{"formula": "half-Heusler ScNiSb", "sg": "F-43m", "xc": "derived from the RPA on a second structure type (on r2SCAN's orbitals)", "absolute RPA energy difference from the ZrBeSi-type form [meV per atom]": 252}
{"formula": "MgCuP", "sg": "F-43m", "xc": "derived from the RPA on a second structure type (on r2SCAN's orbitals)", "absolute RPA energy difference from the ZrBeSi-type form [meV per atom]": 53}
{"formula": "MgCuAs", "sg": "F-43m", "xc": "derived from the RPA on a second structure type (on r2SCAN's orbitals)", "absolute RPA energy difference from the ZrBeSi-type form [meV per atom]": 38}
{"formula": "CoScTe", "sg": "F-43m", "xc": "derived from the RPA on a second structure type (on r2SCAN's orbitals)", "absolute RPA energy difference from the ZrBeSi-type form [meV per atom]": 277}
{"formula": "ScRhTe", "sg": "F-43m", "xc": "derived from the RPA on a second structure type (on r2SCAN's orbitals)", "absolute RPA energy difference from the ZrBeSi-type form [meV per atom]": 333}